First-principles data

When Ag6ZrSnSe8 in No. 38 is calculated with PBEsol, the V/N is 26.3 Å^3/atom.
When MgSnGeO3 in No. 8 is calculated with SevenNet-l3i5 (machine-learned potential) (remark: doubtful: it relaxed to a cell whose proportions differ from the given one's by over 8%), the V/N is 17.7 Å^3/atom.